DFT results

According to r2SCAN on HSE06 geometries, a defect pair of substitutional F on the O site and substitutional In on the Hf site in monoclinic HfO2 (charge +1, spin 1/2, on the O site with 3 Hf at a mean 2.08 Å, about C1 symmetry, nucleus: Hf with 7 O at 2.04 to 2.26 Å, 2.26 Å from the atom with the most spin) (remark: the isotropic part lacks core polarization) has an isotropic hyperfine coupling constant of ¹⁷⁷Hf of -12.9 MHz and a ¹⁷⁷Hf anisotropic hyperfine parameter b (A∥ = a + 2b) of -0.54 MHz.